Compound, Case, Functional, Remark, "Removal energy (at the easiest site found, with any ligands taken from the surface) [eV]"
"Si(100)-p(2×2) + 10.2 H/nm², adsorbed on the bare buckled-dimer surface", "removal of one surface atom as SiH4(g), periodic surface cell, 1.18 nm² in area", rev-vdW-DF2//r2SCAN+rVV10, "not checked against measurements; a rebuilt layer, which a real surface needn't reach; an upper bound", 3.54